Compound & System & Functional & Remark & log10 of the uptake rate on H-terminated Si normalized to that on Si₃N₄ at 150 °C & log10 of the uptake rate on H-terminated Si normalized to that on Si₃N₄ at 250 °C & log10 of the uptake rate on H-terminated Si normalized to that on Si₃N₄ at 350 °C \\
\hline
Si(100)-(2×1), with one H on each dimer atom versus amorphous Si3N4 with 4.3 NH2 and 4.3 NH per nm² & initial uptake of SiH3(NSi2H6) with no inhibitor, precursor partial pressure 10 Pa & transition-state theory on optB88-vdW//r²SCAN+rVV10 (no better than guessing on published processes) & r2SCAN+rVV10 missed its lab check on sticking probabilities; first steps on ideal surfaces, not a film's selectivity; one patch of a glass that a learned potential made; the slab has a lower form; this approach missed its lab check on selectivity; uptake on Si3N4 may be too low & -11.3 & -9.1 & -7.6 \\